DFT results

N6TaTh2V [No. 14] / r²SCAN / mean Bader effective charge Q_B of Th: 2.51 e / mean Bader effective charge Q_B of Ta: 2.58 e / mean Bader effective charge Q_B of V: 2.08 e / mean Bader effective charge Q_B of N: -1.61 e